A sheet of Sb2SSeI2 (+3% biaxial strain in its plane) was studied in PBEsol+D3(BJ), where its ionisation energy equals 5.85 eV.
Within HSE06@PBE, a sheet of In3Ga3Se4Te2 is found to have an ionisation energy of 6.08 eV.
Within GGA-PBE, a 2D sheet of WS₂ (tungsten sulfide) (+2.4% biaxial strain in its plane) is found to have an ionisation energy of 5.47 eV.
A sheet of CsF (on the lattice of TlF) was studied in GGA-PBEsol, where its ionisation energy equals 4.23 eV.
A 2D sheet of ZnCl₂ (zinc chloride) was studied in revPBE+D3(BJ), where its ionisation energy equals 7.72 eV.
A 2D sheet of ReNbS₂Te₂ (+1.2% biaxial strain in its plane) was studied in HSE06 (remark: doubtful), where its ionisation energy equals 4.72 eV.
A 2D sheet of ordered MoS₀.₅Se₁.₅ (+1% uniaxial strain in its plane, at right angles to a shortest lattice vector) was studied in GGA-PBEsol (remark: doubtful), where its ionisation energy equals 5.35 eV.
A 2D sheet of ordered W₀.₅Mo₀.₅S₂ (on the lattice of WMoSe4) was studied in PBE0@PBE, where its ionisation energy equals 6.15 eV.
Within GGA-PBEsol, a 2D sheet of ordered Hf₀.₅Zr₀.₅Se₂ is found to have an ionisation energy of 5.49 eV.
Within r²SCAN, a 2D sheet of CuCl₂ (copper chloride) (+2% biaxial strain in its plane) is found to have an ionisation energy of 7.23 eV.
Within GGA-PBEsol, a 2D sheet of SnO (tin oxide) (+6% biaxial strain in its plane) is found to have an ionisation energy of 5.07 eV.
A 2D sheet of HfZrTiSe₆ (hafnium zirconium titanium selenide) (+2.4% biaxial strain in its plane) was studied in vdW-DF-cx, where its ionisation energy equals 5.71 eV.
Within GGA-PBE, a 2D sheet of NaBiCl₄ (sodium bismuth chloride) is found to have an ionisation energy of 7.52 eV.
A sheet of SnZnTe2 was studied in GGA-PBEsol (remark: doubtful), where its ionisation energy equals 5.64 eV.
A sheet of MoSeTe was studied in HSEsol (remark: doubtful), where its ionisation energy equals 5.22 eV.
A 2D sheet of BiVBr₆ (bismuth vanadium bromide) (+3% uniaxial strain along a shortest lattice vector) was studied in HSE06, where its ionisation energy equals 7.45 eV.
A sheet of Pb2SSe (-1% uniaxial strain in its plane, at right angles to a shortest lattice vector) was studied in GGA-PBEsol (remark: doubtful), where its ionisation energy equals 4.23 eV.
Within GGA-PBEsol, a 2D sheet of ordered AlSe₀.₅S₀.₅ (remark: doubtful) is found to have an ionisation energy of 6.09 eV.
Within LDA, a 2D sheet of InBiSTe₂ (remark: doubtful) is found to have an ionisation energy of 6.20 eV.
A sheet of ZrNBr (-2% biaxial strain in its plane) was studied in r²SCAN+rVV10, where its ionisation energy equals 6.50 eV.
A 2D sheet of WTe₂ (tungsten telluride) was studied in GGA-PBEsol, where its ionisation energy equals 4.75 eV.
Within rev-vdW-DF2, a 2D sheet of ordered GeSe₀.₅Te₀.₅ is found to have an ionisation energy of 4.48 eV.
Within AM05, a sheet of MoSTe (remark: doubtful) is found to have an ionisation energy of 4.36 eV.
Within rev-vdW-DF2, a 2D sheet of GeInSbSe₄ (remark: doubtful) is found to have an ionisation energy of 5.50 eV.
A 2D sheet of ZrSnS₄ (zirconium tin sulfide) was studied in GGA-PBE, where its ionisation energy equals 6.60 eV.
Within GGA-PBE, a 2D sheet of InS (indium sulfide) (+4.5% uniaxial strain along a shortest lattice vector) is found to have an ionisation energy of 6.24 eV.
A 2D sheet of ordered BiSbTe₁.₅Se₁.₅ was studied in LDA, where its ionisation energy equals 5.38 eV.
A 2D sheet of Sb₂SeTe₂ (+0.75% uniaxial strain along a shortest lattice vector) was studied in r²SCAN (remark: doubtful), where its ionisation energy equals 5.12 eV.
Within GGA-PBEsol, a 2D sheet of CdI₂ (cadmium iodide) (+1% biaxial strain in its plane) is found to have an ionisation energy of 6.36 eV.
Within MS2, a sheet of PtSSe (-0.8% biaxial strain in its plane) (remark: doubtful) is found to have an ionisation energy of 5.82 eV.
Within PBE+D3(BJ), a 2D sheet of GaTe (gallium telluride) is found to have an ionisation energy of 4.93 eV.
A sheet of GaAsP2 was studied in r²SCAN (remark: doubtful), where its ionisation energy equals 5.82 eV.